## Si1 Ta1 Ti1 [P31m, no. 157], neutral Ta antisite on the Ti site (Ta_{Ti}), 27-atom cell, from the pure elements
DFT-r2SCAN results
E_form: 0.77 eV

## ordered SnAs0.8P0.2 (1 0 0) surface [I4/mmm, no. 139], 8.0 Å film
DFT-r2SCAN results
mean distance to the closest neighbouring atom: 2.700 Å
height difference between the highest and lowest nuclei in the film: 6.809 Å
shortest interatomic distance: 2.578 Å

## A15 V3Sn
DFT-HSE06 results
average DOS within approximately ±0.4 eV of the Fermi level: 0.871 states/eV per atom

## HfTeSe4 [C2/m], sheet, 1 layer
HSE06+D3 results
calculated lowest direct bandgap: 1.499 eV

## Pb8 Te1, thin (001)-oriented layer, about 10 Å thick, with Sr for the outermost Pb
DFT-PBEsol results
electron work function: 3.31 eV

## Ga1 Ge1 Sb1 [P-3m1, no. 164], neutral Sb vacancy (V_{Sb}), 24-atom cell
DFT-PBEsol results
mean radial displacement of the defect's first coordination shell (positive outward): -0.172 Å
displacement d_max of the most displaced host atom: 0.605 Å

## imiterite Ag2HgS2 (0 1 0) surface, 3.9 Å film
DFT-HSE06 results
calculated band-gap energy: 2.21 eV

## Au1 P1 Sr1 (11-20) surface [P-6m2, no. 187], 10.6 Å film
vdW-DF2 results
calculated band-gap energy: 0.00 eV

## SrBeSbH [P3m1], (11-20) surface, 8.4 Å film
DFT (LDA) results
remark: doubtful: it includes the strain energy of another functional's geometry
surface energy σ: 0.95 J/m^2

## wolframite-type gallium niobate (0 0 1) surface, 9.9 Å film
DFT-HSE06 results
surface energy σ: 1.26 J/m^2

## La3Te2S [P-3m1], Br substituting for Te, 1 in 8
BEEF-vdW results
remark: doubtful: it includes the strain energy of another functional's geometry
substitutional energy: 0.28 eV

## As1 Ga1 In6 P2 Sb4 [Cm, no. 8]
PET-MAD-S 1.6+D3(BJ) (machine-learned potential) results
modulus of rigidity (Hill average): 24.85 GPa
VRH Young's modulus: 64.21 GPa
maximum zone-centre vibrational frequency of the computational cell: 319.8 cm^-1
formation energy referenced to the Cm phases of In6GaAs3Sb4 and In6GaP3Sb4: -2.872 meV atom⁻¹
Poisson's ratio (Hill): 0.292
hardness (Vickers, empirical estimate): 3.753 GPa